- Fe3NiS4, sheet: PET-OMat-S (machine-learned potential) (remark: doubtful: the cell and its end members may not have kept one structure) mixing enthalpy ΔH<sub>mix</sub> with respect to FeS and NiS in the same 2D structure -33.28 meV per atom